Simulation summary

When orthorhombic TaAg2 (Immm, #71) is calculated with PBEsol, the formation enthalpy is 0.31 eV atom⁻¹.
When hexagonal RbZnCO3F (P-6m2, #187) is calculated with SevenNet-0 (machine-learned potential), the formation enthalpy is -1.69 eV atom⁻¹.
We ran PBEsol on orthorhombic LiAgGa2Sn2Se8 (Imm2, #44) and found that its formation enthalpy is -0.46 eV atom⁻¹.
We ran OFR2 on tetragonal PdIn3Bi3 (I4mm, #107) (remark: doubtful: it includes the strain energy of another functional's geometry) and found that its formation enthalpy is -0.04 eV atom⁻¹.
When monoclinic Pt3Au8 (C2/m, #12) is calculated with MS-PBEl (remark: doubtful: it includes the strain energy of another functional's geometry), the formation enthalpy is 0.05 eV atom⁻¹.
We ran rMS-RPBEl on rhombohedral Cd3Y2O6 (R3m, #160) (remark: doubtful: it includes the strain energy of another functional's geometry) and found that its formation enthalpy is -1.98 eV atom⁻¹.
When hexagonal Zr2PbP (P6_3/mmc, #194) is calculated with HSE06 (remark: doubtful: it includes the strain energy of another functional's geometry), the formation enthalpy is -0.99 eV atom⁻¹.
When monoclinic Sr2MgI6 (C2/m, #12) is calculated with SOGGA (remark: doubtful: it includes the strain energy of another functional's geometry), the formation enthalpy is -1.63 eV atom⁻¹.
When Sc5Co4Si (P4/mmm) is calculated with SevenNet-l3i5 (machine-learned potential), the formation enthalpy is -0.42 eV atom⁻¹.
We ran rev-vdW-DF2 on monoclinic N2SeS2O2 (C2/c, #15) and found that its formation enthalpy is -0.20 eV atom⁻¹.
We ran MACE-MPA-0 (machine-learned potential) on cubic Mn3FeRu12 (Im-3m, #229) and found that its formation enthalpy is 0.11 eV atom⁻¹.
We ran optB88-vdW on tetragonal SrMoNO2 (P4/mmm, #123) (remark: doubtful: it includes the strain energy of another functional's geometry) and found that its formation enthalpy is -2.31 eV atom⁻¹.
When tetragonal LaRhPdSbAs (P4/nmm, #129) is calculated with OFR2 (remark: doubtful: it includes the strain energy of another functional's geometry), the formation enthalpy is -1.02 eV atom⁻¹.
We ran r2SCAN on monoclinic Co2P2O7 (P2_1/c, #14) and found that its formation enthalpy is -2.05 eV atom⁻¹.
We ran HSE06 on monoclinic Fe2Co3Mn4 (C2/m, #12) (remark: doubtful: it includes the strain energy of another functional's geometry) and found that its formation enthalpy is 0.65 eV atom⁻¹.
When cubic Zr5SnN8 (F-43m, #216) is calculated with PET-OMAD-S (machine-learned potential), the formation enthalpy is -1.38 eV atom⁻¹.